Computed values

Mg4Rh2GaAl (P-6m2) was studied in r²SCAN, where its optical absorption per unit volume of a small spherical particle in water between 400 and 700 nm equals 22 μm²/μm³ and its optical absorption per unit volume of a small spherical particle in water between 700 and 1350 nm equals 7.4 μm²/μm³.
Within r²SCAN, Y2MoC2 (P42/mnm) is found to have an optical absorption per unit volume of a small spherical particle in water between 400 and 700 nm of 16 μm²/μm³ and an optical absorption per unit volume of a small spherical particle in water between 700 and 1350 nm of 5.9 μm²/μm³.